formula, space group, method, remark, result
tetragonal WOCl4, I4, rev-vdW-DF2, doubtful: two programs disagree under rev-vdW-DF2, C33 89.76 GPa
hexagonal Mg6CuGa2, P-62m, DFT-PBEsol, -, C33 64.47 GPa; C44 26.28 GPa; VRH Poisson's ratio 0.274; polycrystalline longitudinal sound velocity 5.076 km/s; transverse wave speed c_T in a polycrystalline solid 2.832 km/s; Debye temperature Θ_D from the average sound velocity 352.7 K
CaCdO2, P4/mmm, DFT-PBEsol, -, C33 228.9 GPa; C44 62.72 GPa; VRH Poisson's ratio 0.279; polycrystalline longitudinal sound velocity 6.129 km/s; transverse wave speed c_T in a polycrystalline solid 3.393 km/s; Debye temperature Θ_D from the average sound velocity 475.2 K
MgSc4Ir2, R-3m, hybrid DFT (HSE06), -, C33 174.8 GPa; C44 28.86 GPa; VRH Poisson's ratio 0.372; polycrystalline longitudinal sound velocity 4.572 km/s; transverse wave speed c_T in a polycrystalline solid 2.062 km/s; Debye temperature Θ_D from the average sound velocity 255.8 K